First-principles data

monoclinic Cu2SiS3 [Cc], Cr substituting for Cu (site 1 of 2), 8.33% Cr | r²SCAN | total spin magnetic moment of the cell 5 μB | maximum site-projected spin moment 3.831 μB
tetragonal Cu2TaTiGe4 [P4mm], neutral Ta-on-Cu antisite defect, simulation box of 32 atoms | r²SCAN | average outward relaxation of the first-neighbor shell around the defect 0.079 angstrom | displacement d_max of the most displaced host atom 0.095 angstrom
rhombohedral Al4Ga3P7 [R3], neutral P-on-Al antisite defect (site 2 of 2), relative to the pure elements, supercell of 28 atoms | PBEsol+D3(BJ) (remark: doubtful: it includes the strain energy of another functional's geometry) | defect formation enthalpy ΔH_f 2.96 eV
orthorhombic Ga2InZnBa [Imm2] | r²SCAN | computed VBM–CBM gap 0.00 eV
orthorhombic B3N2P [C222], neutral N-on-P antisite defect, relative to the pure elements, supercell of 24 atoms | HSE (remark: doubtful: it includes the strain energy of another functional's geometry) | defect formation enthalpy ΔH_f -2.35 eV
orthorhombic Au2Ca2Ba [Cmc21], Rb-on-Ba substitution, 1 in every 6 substituted | PET-OMAD-S (machine-learned potential) | substitution energy E_sub 0.85 eV
trigonal Au2CaBaAs2 [P-3m1] | MACE-MPA-0 (machine-learned potential) | Voigt–Reuss–Hill shear modulus 28.33 GPa | VRH Young's modulus 71.50 GPa | C11 114.0 GPa | C12 41.71 GPa | C13 27.87 GPa | C33 58.19 GPa
tetragonal Ni4Rh5 [I4/mmm], (101)-oriented surface, film 9.9 angstroms in thickness | HSE | work function φ 4.45 eV